Calculated properties

[r2SCAN+U] Cs2U3MoO12 [R-3m]: net magnetization = 0.11 μB per atom
[r2SCAN+rVV10] TlLiFr₂Cl₆ [No. 225]: average Fr Bader charge = 0.88 e, average Li Bader charge = 0.92 e, average Tl Bader charge = 1.41 e, average Cl Bader charge = -0.68 e
[r2SCAN] Ga₂MgSr₂ [No. 127]: average Sr Bader charge = 1.28 e, average Mg Bader charge = 0.61 e, average Ga Bader charge = -1.59 e
[r2SCAN] GdEuNaH₆ [No. 143]: effective mass of electrons in the (001) plane = 1.3 m_e, electron effective mass me* along the c direction = 0.59 m_e